First-principles data

Compound & System & Theory & Remark & Result \\
\hline
reaction Mo(CH2CHCH2)(Cp)* → Mo(Cp)* + CH2CHCH2* on Mo(110) & - & r2SCAN+rVV10//rev-vdW-DF2 & the same calculation in rev-vdW-DF2 missed its lab check & E$_{TS}$ − E$_{IS}$, with the adsorbed reactant as initial state 0.63 eV \\
N$_2$O/a-SiO$_2$ with 4.1 surface Si-CH$_3$ groups per nm² & coverage 0.69 per nm², intact & r2SCAN+rVV10 & one small patch, and a learned potential made the glass & d$_{min}$(N_ads···O_surf), nonbonded 3.00 Å; largest N-O bond length change, adsorbed minus free molecule -0.001 Å; largest adsorption-induced change in N-N bond length 0.000 Å \\